Simulation summary

tetragonal PbZrO3 [P4mm, no. 99] (at the lattice parameters of PbTiO3) was studied in r²SCAN, where its avg. NN distance r_NN equals 2.074 Å and its average of the 5 shortest interatomic distances from the Zr site equals 1.992 Å. trigonal MgGe2TiTe5 [P3m1, no. 156] (sheared by +1.5% between the [1-100] and [0001] axes) was studied in rev-vdW-DF2, where its avg. NN distance r_NN equals 2.808 Å, its shortest Ge–neighbor distance in the first coordination shell equals 2.825 Å and its distance from Ge to its farthest first-shell neighbor equals 3.193 Å. Within GGA-PBEsol, a two-dimensional (2D) nanosheet of ZrMoS4 (isotropic in-plane strain of +2%) is found to have an avg. NN distance r_NN of 2.449 Å, a thickness t measured between outermost atomic centres of 3.130 Å, a shortest Zr–neighbor distance in the first coordination shell of 2.532 Å and a distance from Zr to its farthest first-shell neighbor of 2.619 Å. Within GGA-PBEsol, LiAgSe [P4/nmm] (+2% biaxial strain in the (001) plane, other dimensions held) is found to have an avg. NN distance r_NN of 2.610 Å, a shortest Ag–neighbor distance in the first coordination shell of 2.678 Å and a distance from Ag to its farthest first-shell neighbor of 3.036 Å. L12-ordered Cu3Ag (+2% (001) biaxial strain, out-of-plane dimension fixed) was studied in r²SCAN, where its avg. NN distance r_NN equals 2.664 Å, its shortest Cu–neighbor distance in the first coordination shell equals 2.664 Å and its distance from Cu to its farthest first-shell neighbor equals 2.690 Å. Within r²SCAN+D3(BJ), monoclinic TiBr4 [C2/c, no. 15] (+2.4% (001) biaxial strain, out-of-plane dimension fixed) is found to have an avg. NN distance r_NN of 2.416 Å, a shortest Ti–neighbor distance in the first coordination shell of 2.346 Å and a distance from Ti to its farthest first-shell neighbor of 2.738 Å. Within LDA, a sheet of HfZrN2Cl2 is found to have an avg. NN distance r_NN of 2.298 Å, a thickness t measured between outermost atomic centres of 6.127 Å, a lattice parameter a of 3.544 Å and an average of the 12 shortest interatomic distances from the Cl site of 3.203 Å. tetragonal YSc4GaN6 [P4mm, no. 99] (at the lattice parameters of YSc4InN6) was studied in GGA-PBEsol, where its avg. NN distance r_NN equals 2.166 Å and its average of the 5 shortest interatomic distances from the Ga site equals 2.238 Å. orthorhombic Y3GaN4 [Cmmm, no. 65] (at the lattice parameters of Y3InN4) was studied in GGA-PBEsol, where its avg. NN distance r_NN equals 2.353 Å and its average of the 6 shortest interatomic distances from the Ga site equals 2.380 Å. trigonal WMoS3Te [P3m1, no. 156] (+3% (0001) biaxial strain, out-of-plane dimension fixed) was studied in PBE+D3(BJ), where its avg. NN distance r_NN equals 2.483 Å, its shortest Mo–neighbor distance in the first coordination shell equals 2.421 Å and its distance from Mo to its farthest first-shell neighbor equals 2.712 Å. Within GGA-PBE, rhombohedral CaSnSe2 [R-3m, no. 166] (+2.25% (11-20) biaxial strain, out-of-plane dimension fixed) is found to have an avg. NN distance r_NN of 3.043 Å, a shortest Ca–neighbor distance in the first coordination shell of 3.027 Å and a distance from Ca to its farthest first-shell neighbor of 3.064 Å. Within r²SCAN, Ni3Zn3Ge2 [Pmm2] (+3.38% shear strain between [001] and [010]) is found to have an avg. NN distance r_NN of 2.485 Å, a shortest Ni–neighbor distance in the first coordination shell of 2.448 Å and a distance from Ni to its farthest first-shell neighbor of 2.803 Å. A two-dimensional (2D) nanosheet of Ga2STe2 was studied in GGA-PBEsol, where its avg. NN distance r_NN equals 2.613 Å, its thickness t measured between outermost atomic centres equals 6.514 Å, its lattice parameter a equals 3.772 Å and its average distance from the Ga site to the atoms in its nearest-neighbour shell equals 2.653 Å. TiSnO4 [Pnc2] (-2.4% uniaxial strain along [010], other dimensions held) was studied in GGA-PBE, where its avg. NN distance r_NN equals 1.918 Å, its shortest O–neighbor distance in the first coordination shell equals 1.848 Å and its distance from O to its farthest first-shell neighbor equals 2.204 Å. Within GGA-PBEsol, orthorhombic AsGa2N3 [Imm2, no. 44] (at the lattice parameters of InGa2N3) is found to have an avg. NN distance r_NN of 1.967 Å and an average of the 4 shortest interatomic distances from the As site of 2.166 Å. Within GGA-PBE, trigonal CdZn3Te4 [P3m1, no. 156] (+1.5% [0001] uniaxial strain, lateral dimensions fixed) is found to have an avg. NN distance r_NN of 2.714 Å, a shortest Cd–neighbor distance in the first coordination shell of 2.809 Å and a distance from Cd to its farthest first-shell neighbor of 2.866 Å. A two-dimensional (2D) nanosheet of GeBi2Te4 (isotropic in-plane strain of +2%) was studied in GGA-PBE, where its avg. NN distance r_NN equals 3.057 Å, its thickness t measured between outermost atomic centres equals 11.12 Å, its shortest Te–neighbor distance in the first coordination shell equals 2.883 Å and its distance from Te to its farthest first-shell neighbor equals 3.360 Å. A two-dimensional (2D) nanosheet of GeSb2Se4 (+2% in-plane uniaxial strain perpendicular to the shortest lattice vector, other dimensions fixed) was studied in rev-vdW-DF2, where its avg. NN distance r_NN equals 2.787 Å, its thickness t measured between outermost atomic centres equals 10.43 Å, its shortest Se–neighbor distance in the first coordination shell equals 2.640 Å and its distance from Se to its farthest first-shell neighbor equals 3.008 Å. A two-dimensional (2D) nanosheet of FeGaO2Br2 (at the lattice parameters of FeGaO2Cl2) was studied in GGA-PBEsol, where its avg. NN distance r_NN equals 2.107 Å, its thickness t measured between outermost atomic centres equals 5.535 Å and its average of the 2 shortest interatomic distances from the Br site equals 2.476 Å. A two-dimensional (2D) nanosheet of SnPtS2Se2 (isotropic in-plane strain of +2.4%) was studied in GGA-PBE, where its avg. NN distance r_NN equals 2.508 Å, its thickness t measured between outermost atomic centres equals 2.840 Å, its shortest Se–neighbor distance in the first coordination shell equals 2.527 Å and its distance from Se to its farthest first-shell neighbor equals 2.741 Å. Within GGA-PBEsol, hexagonal VGe2 [P6422, no. 181] (at the lattice parameters of VSi2) is found to have an avg. NN distance r_NN of 2.478 Å and an average of the 10 shortest interatomic distances from the Ge site of 2.559 Å. A sheet of Sb2TaNbSe8 was studied in GGA-PBEsol, where its avg. NN distance r_NN equals 2.587 Å, its thickness t measured between outermost atomic centres equals 3.145 Å, its lattice parameter a equals 7.317 Å, its lattice parameter b equals 13.56 Å and its average distance from the Se site to the atoms in its nearest-neighbour shell equals 3.059 Å. Within GGA-PBE, ε-FeSi [P213] (+1% biaxial strain in the (111) plane, other dimensions held) is found to have an avg. NN distance r_NN of 2.283 Å, a shortest Si–neighbor distance in the first coordination shell of 2.272 Å and a distance from Si to its farthest first-shell neighbor of 2.787 Å. Within GGA-PBEsol, tetragonal Sc4GaN5 [I4/mmm, no. 139] (at the lattice parameters of Sc4InN5) is found to have an avg. NN distance r_NN of 2.221 Å and an average of the 6 shortest interatomic distances from the Ga site of 2.238 Å. trigonal Hf2ZrMoN4 [P3m1, no. 156] (+2% (0001) biaxial strain, out-of-plane dimension fixed) was studied in GGA-PBEsol, where its avg. NN distance r_NN equals 2.259 Å, its shortest Mo–neighbor distance in the first coordination shell equals 2.228 Å and its distance from Mo to its farthest first-shell neighbor equals 2.294 Å. Within r²SCAN, orthorhombic Ta2AsP [Imm2, no. 44] (-3% (001) biaxial strain, out-of-plane dimension fixed) is found to have an avg. NN distance r_NN of 2.499 Å, a shortest As–neighbor distance in the first coordination shell of 2.542 Å and a distance from As to its farthest first-shell neighbor of 2.565 Å. MoFe [Cmme] (+2% uniaxial strain along [100], other dimensions held) was studied in GGA-PBEsol, where its avg. NN distance r_NN equals 2.505 Å, its shortest Mo–neighbor distance in the first coordination shell equals 2.583 Å and its distance from Mo to its farthest first-shell neighbor equals 3.165 Å. trigonal In3Ga4AlS8 [P3m1, no. 156] (at the lattice parameters of In3Ga4AlSe8) was studied in PBE+D3(BJ), where its avg. NN distance r_NN equals 2.467 Å and its average of the 3 shortest interatomic distances from the S site equals 2.467 Å. cubic GaAl3N4 [P-43m, no. 215] (+1.6% (001) biaxial strain, out-of-plane dimension fixed) was studied in GGA-PBEsol, where its avg. NN distance r_NN equals 1.922 Å, its shortest Al–neighbor distance in the first coordination shell equals 1.915 Å and its distance from Al to its farthest first-shell neighbor equals 1.916 Å. orthorhombic CsPbBr3 [Pnma, no. 62] (+2.4% (001) biaxial strain, out-of-plane dimension fixed) was studied in GGA-PBEsol, where its avg. NN distance r_NN equals 3.110 Å, its shortest Br–neighbor distance in the first coordination shell equals 2.863 Å and its distance from Br to its farthest first-shell neighbor equals 3.172 Å. Within r²SCAN, cubic PbTiO3 [Pm-3m, no. 221] (at the lattice parameters of PbCrO3) is found to have an avg. NN distance r_NN of 2.087 Å and an average of the 6 shortest interatomic distances from the Ti site of 1.928 Å. Within GGA-PBE, trigonal LaLuO3 [P3m1, no. 156] (remark: doubtful) is found to have an avg. NN distance r_NN of 2.279 Å and a shortest O–neighbor distance in the first coordination shell of 2.143 Å.